DFT results

BEEF-vdW on rescaled rev-vdW-DF2 geometries run on Mo_Co defect 0.7 Å beneath the Si-terminated (111) surface of CoSi₂ (remark: the same calculation in rev-vdW-DF2 missed its lab check on pure metals; the thin clean slab is slightly more stable with its upper planes slid; reference state: a whole plane shifted sideways, so it may depend on the slab's size) finished: segregation energy relative to the equivalent site 3.8 Å below the surface (negative if this site is favored) = -0.68 eV
r2SCAN run on alpha-quartz SiO2 (space group P3221), C on Si's site next to interstitial O, in its lowest form at each charge (remark: not checked against measurements) finished: lowest principal value of the force dipole tensor at defect charge q = 0 (positive when it dilates the crystal) = -8.4 eV, P_2 (q = 0), elastic dipole tensor eigenvalue with P_1 ≤ P_2 ≤ P_3 (positive for expansion) = -5.0 eV, largest principal value of the elastic dipole tensor in charge state 0 (positive for lattice expansion) = 10.2 eV